DFT results

Formula	Symmetry	System	Functional	Remark	Only stable charge [e]
ordered Ga0.25Al0.75P	No. 215	B_{Ga} center, an ordered alloy	HSE06	-	0.00
hawleyite (cadmium sulphide)	-	Mn_{Cd} center	HSE06	this method missed its lab check	0.00
ordered Mg0.25Zn0.75Se	No. 215	Te_{Se} center, an ordered alloy	r2SCAN with HSE06 band edges	a further charge may be stable	0.00
luzonite-type Ga0.75Al0.25As	-	Er_{Ga} center, an ordered alloy	HSE06	-	0.00
BiSbTe3	No. 10	Pt_{i} center, an ordered alloy	HSE06	a lower state may be missing; a further charge may be stable; a charge may not be stable; this method missed its lab check	0.00
Ge4Se3S	P-1	Ca on Ge's site, an ordered alloy, on the 2i site with 1 S + 2 Se neighbours at a mean 2.53 Å	HSE06	-	0.00